Calculated properties

PBEsol on HSE06 geometries gives the Si_{Hf}–Al_{Zr} complex in ordered Hf0.5Zr0.5O2 [Pc] (polar orthorhombic phase, Hf and Zr in alternate (001) planes, charge 0, spin 1/2, about C1 symmetry, nucleus: O with 1 Si at 1.79 Å, 1 Zr at 2.50 Å and 1 Hf at 2.74 Å, with the most spin) (remark: a lower, rearranged state exists) an isotropic hyperfine interaction with the oxygen-17 nucleus of -28.5 MHz, an anisotropic part b of the ¹⁷O hyperfine interaction (A∥ = a_iso + 2b) of -91.4 MHz, an eQV_zz/h at the ¹⁷O nucleus of -8.24 MHz and an atomic spin population (Voronoi partitioning) of 0.597 electrons.
r2SCAN ΔSCF on r2SCAN+rVV10 geometries predicts that a surface N atom (bonded to 5 Ti, and to W of the adsorbate; level with the adsorbate-free surface's top heavy atom) beside the adsorbed product of the step WCl5 → WCl4* + Cl* on pristine TiN(100) (coverage 0.86 per nm²) (remark: its lab check passed, but had no case like this; may be in another magnetic state; the product may have lower forms) has a N 1s core-level binding energy relative to E_F (calibrated against one experimental peak) of 398.00 eV, a N 1s CLS relative to the substrate component of 0.78 eV, a N 1s XPS shift due to initial-state effects, measured from the substrate's own peak of 0.76 eV and a final-state (screening) contribution to the N 1s binding energy shift from the substrate line of 0.02 eV.
DFT-r2SCAN gives an In atom (bonded to 5 O; 3.63 Å from the defect) at interstitial H (charge +1; as a hydroxyl; nearest metals Ga at 2.4 Å, In at 2.6 Å, In at 2.6 Å, In at 2.7 Å and In at 2.9 Å) in amorphous indium gallium oxide with an atomic In:Ga ratio of 1:1 (remark: not checked against measurements; a learned potential made the glass; without the cell's charged background, about 0.2 eV higher per unit of positive charge; with the core hole its sign may differ) an In 1s binding energy shift in the initial-state approximation, relative to the In mean in the pristine film of 0.23 eV and an initial-state In 1s core-level binding energy shift relative to the same atom in the defect-free structure of 0.18 eV.
HSE06 ΔSCF on r2SCAN+rVV10 geometries predicts that an N atom (in C6H18AlN3; bonded to 2 C and Al, and to Si of the surface) of reacted Al(NMe2)3 (inserted into a surface Ge-Si bond) on H/Si0.5Ge0.5(100)-(2×1) with two H per dimer, one on each atom (coverage 0.82 per nm²) (remark: its lab check passed, but had no case like this; one random arrangement of the alloy; other products may be lower) has a binding energy E_b of the nitrogen 1s level with respect to the vacuum level of the surface without adsorbates (calibrated to one measured line) of 404.47 eV.
G0W0@ωB97X-D3(BJ)//ωB97X-D3(BJ) gives gaseous Ir(EtCp)(C2H4) (name: (ethylcyclopentadienyl)(ethylene)iridium) (remark: not checked against measurements) an ionization energy of occupied level 13, counted from the highest, degenerate levels grouped of 14.6 eV, an ionization energy of occupied level 14, counted from the highest, degenerate levels grouped of 15.0 eV, an ionization energy of occupied level 15, counted from the highest, degenerate levels grouped of 15.6 eV, an ionization energy of occupied level 16, counted from the highest, degenerate levels grouped of 17.1 eV, an ionization energy of occupied level 17, counted from the highest, degenerate levels grouped of 18.0 eV and an ionization energy of occupied level 18, counted from the highest, degenerate levels grouped of 18.3 eV.
DFT-r2SCAN gives an O atom (bonded to 1 Ga and 3 Zn; 3.87 Å from the defect) at an O vacancy holding one H (charge +1; as H on metal; the missing O was bonded to 1 Ga and 3 Zn; nearest metals Zn at 1.9 Å, Ga at 2.0 Å, Zn at 2.0 Å, Zn at 2.4 Å and Zn at 3.1 Å) in amorphous gallium zinc oxide with an atomic Ga:Zn ratio of 1:5 (remark: not checked against measurements; a learned potential made the glass; without the cell's charged background, about 0.2 eV higher per unit of positive charge; with the core hole its sign may differ) an O 1s binding energy shift in the initial-state approximation, relative to the O mean in the pristine film of 0.84 eV and an initial-state O 1s core-level binding energy shift relative to the same atom in the defect-free structure of -0.12 eV.
DFT-r2SCAN predicts that an In atom (bonded to 6 O; 3.69 Å from the defect) at an O vacancy (charge 0; the missing O was bonded to 1 In, 2 Ga and 1 Zn; nearest metals Ga at 1.6 Å, Ga at 1.6 Å, In at 2.2 Å, Zn at 2.4 Å and In at 3.7 Å) in amorphous InGaZnO_x (In/Ga/Zn molar ratio 2/1/1) (remark: such values missed their lab check, which had only other elements; a learned potential made the glass) has a ¹¹⁵In C_Q of -215 MHz and an EFG tensor asymmetry of 0.75.
harmonic transition-state theory on r2SCAN+rVV10//rev-vdW-DF2 gives the reaction Co(tmeda)Cl2* + SiCl3* → Co(tmeda)Cl* + SiCl4* on Si-terminated CoSi2(111) (tmeda: tetramethylethylenediamine) (remark: the same calculation in rev-vdW-DF2 missed its lab check on barriers; close to its periodic image, so may depend on the cell's size; further bonds break past the saddle) a log10 of the forward reaction rate per site in s⁻¹ at unit coverages and 200 °C of 2.8, a log10 of the forward reaction rate per site in s⁻¹ at unit coverages and 300 °C of 4.6 and a log10 of the forward reaction rate per site in s⁻¹ at unit coverages and 400 °C of 5.9.
ωB97M-V/SMD//B3LYP-D4 with no outer waters predicts that aqueous [WO(C4H4O6)(OH)(H2O)] (distorted square pyramidal, doublet, ligand bound by 1 alcohol O and 1 carboxyl O, protonated at alcohol O and carboxyl O; ligand, in any protonation state: L-tartrate) has an IAO partial charge of W of 1.95 e, a ligand IAO charge, L-tartrate of -1.08 e, an oxo ligand charge (IAO) of -0.68 e, an OH2 ligand group charge from intrinsic atomic orbital analysis of 0.25 e, an OH ligand charge (IAO) of -0.44 e and a partial charge on the most positive H atom from intrinsic atomic orbital analysis of 0.461 e.
DFT-r2SCAN gives the point defect H_{i} in 2H-WSe2 [P6_3/mmc] (net spin 0 μB at charge +1 and 1 μB at charge 0) (remark: this method missed its lab check) a (+/0) donor level above the valence band of 0.99 eV and a donor ionization energy (+/0) of 0.09 eV.
DFT (LDA) predicts that Gd-doped polar orthorhombic HfO2 (Pca2₁) with Gd on 6.25% of cation sites and charge-compensating vacancies on 1.56% of O sites (clamped to the polar phase's (111) plane at -3% biaxial strain, in its own lowest orientation, one quasi-random Hf30Gd2O63 cell) (remark: not checked against measurements) has an energy difference from the polar Pca2_1 film, E − E_film(Pca2_1) of -2.8 meV per formula unit.
ωB97M-V/SMD//B3LYP-D4 gives the INT3 species formed when aqueous OH⁻ cleaves the Si-N bond of the SiCN cluster model SiF3-NHCH3 (3 further explicit waters, etchant at 1 mol/L, associative path; at this point: adduct) a WBI(Si–N_leaving) of 0.39, an IAO atomic charge at the Si centre of 1.96 e, an IAO atomic charge on the departing N atom of -0.62 e and a bond order (Wiberg) of the new Si–O linkage of 0.90.
rev-vdW-DF2 predicts that the reaction Al(CH3CH(CH2)CH3)(EtCp)* → Al(EtCp)* + CH3CH(CH2)CH3* on Al-terminated NiAl(100) has a stretched Al-C bond length in the TS geometry (bond breaking) of 3.59 angstrom, a rigid-slab imaginary frequency at the first-order saddle point, given as a positive number of 47 cm⁻¹, a q_Bader(ads) at the TS of -3.33 e and a zero-point energy correction to the forward activation energy of -0.03 eV.
DD-PBE0 predicts that nitrogen substituting for oxygen in amorphous indium zinc oxide with In:Zn = 1:5 (at an O site originally bonded to Zn at 2.08 Å, Zn at 2.08 Å, In at 2.20 Å, In at 2.31 Å) (remark: a learned potential made the glass; not checked against measurements, and a related check on crystals missed; one site in one model; includes a lasting rearrangement of the glass) has a (+/−) transition level below the conduction band of 0.93 eV.
PBEsol on HSE06 geometries predicts that the V_{Ge}–Si_{Ge} complex in tetragonal GeO2 (charge -2, spin 1, about C1 symmetry, nucleus: O with 3 Ge at 1.86 to 1.93 Å, 2.56 Å from the atom with the most spin) has an isotropic hyperfine interaction with the oxygen-17 nucleus of -1.14 MHz, an anisotropic part b of the ¹⁷O hyperfine interaction (A∥ = a_iso + 2b) of -3.01 MHz, an eQV_zz/h at the ¹⁷O nucleus of 7.02 MHz and an atomic spin population (Voronoi partitioning) of 0.039 electrons.
PBE0-D3(BJ) on r2SCAN+rVV10 geometries predicts that one He atom in Sc2O3 with an amorphous structure (at one cell's bottleneck, in a ring of 5 Sc and 5 O atoms, centred 1.62 Å from the nearest atom of the undisturbed glass, closest contact He to O 2.03 Å) (remark: not checked against measurements; a learned potential made the glass; bonds of the glass change) has a permeation barrier (highest point on the lowest-barrier path through the glass, relative to the free gas) of 1.64 eV and a percolation barrier for diffusion through the glass, measured from the deepest site of 1.10 eV.
DFT-r2SCAN predicts that B diffusing interstitially in tantalum nitride (Ta2N) [P-31m] (at rest B takes a site of N and pushes that atom out, at the highest saddle for diffusion within the (001) plane, B next to 6 Ta) (remark: rough, from a coarse k-mesh) has a relaxation volume ΔV_rel of 7.5 Å3.
optB88-vdW on rev-vdW-DF2 geometries predicts that an ordered monolayer of the thiol C12H10S (R-SH → RS* + ½ H2, R = biphenyl-4-yl) on bare (111)-oriented iridium surface (3.93 molecules per nm², 2 per cell) (remark: not checked against measurements; noisy by about 0.05 eV) has a φ (uncoated substrate) of 5.78 eV.
HSE06 ΔSCF on r2SCAN geometries gives an O atom (of a hydroxyl; neighbours Ga at 1.92 Å (which has 4 O), In at 2.13 Å (6 O); H at 0.976 Å; 0.98 Å from the defect) at interstitial H (charge +1; as a hydroxyl; nearest metals Ga at 2.5 Å, In at 2.6 Å, Ga at 2.7 Å, Ga at 2.8 Å and In at 3.2 Å) in amorphous indium gallium oxide with an atomic In:Ga ratio of 1:2 (remark: a learned potential made the glass; without the cell's charged background, about 0.2 eV higher per unit of positive charge) a core-electron binding energy shift ΔCEBE of O 1s from the O mean in the defect-free film of 1.66 eV.
DFT-PBEsol predicts that wurtzite-type AlN with gallium substituted on 4.17% and lutetium on 4.17% of the cation sites (stress-free, one quasi-random Al44Ga2Lu2N48 cell, uniform polarization reversal through the layered hexagonal structure) (remark: the same calculation in r2SCAN+rVV10 missed its lab check; real films switch at far lower fields) has a homogeneous-switching coercive field from the path's steepest slope, forward of 26.6 MV/cm and an E_c (intrinsic, max. path slope, backward) of 27.0 MV/cm.
DFT-r2SCAN gives an O atom (bonded to 1 In, 1 Ga and 1 Zn; 3.21 Å from the defect) at interstitial H (charge -1; as a hydroxyl; nearest metals In at 2.3 Å, Zn at 2.3 Å, Zn at 2.6 Å, In at 2.7 Å and In at 2.8 Å) in amorphous InGaZnO_x (In/Ga/Zn molar ratio 3/1/1) (remark: such values missed their lab check; a learned potential made the glass; it may ionize in a larger cell; metals trap two of the electrons, and in HSE06 such forms are almost never as stable as charge +1) a ¹⁷O C_Q of 4.97 MHz and an EFG tensor asymmetry of 0.79.
DD-RSH-CAM gives the point defect Ba_{Al} in zinc blende AlP (remark: this method missed its lab check) an acceptor ionization energy (0/−) of 1.44 eV and a (0/−) acceptor level below the conduction band of 1.05 eV.
r2SCAN+rVV10 gives wurtzite-type ZnO with lithium substituted on 4.17% and boron on 4.17% of the cation sites (stress-free, one quasi-random Zn44Li2B2O48 cell, uniform polarization reversal through the layered hexagonal structure) a transition-state cell volume normalised by the number of cation sites of 22.08 Å3, a c/a ratio at the saddle point of 1.358 and a computed electronic band gap (at the transition state) of 1.45 eV.
r2SCAN with HSE06 band edges gives the point defect Cr_{i} in YAG (Y3Al5O12) (remark: a lower state may be missing; an unsure finite-size correction; such peaks were too low in GaN) a photoluminescence peak energy for radiative recombination of a valence-band hole with the defect in charge state +2 of 1.83 eV.